Computed values

compound, space group, theory, bulk elastic modulus [GPa]
Ba3In2Sn3, Cmcm, r2SCAN+rVV10, 32
Mg2CdO3, P-3m1, r2SCAN+rVV10, 161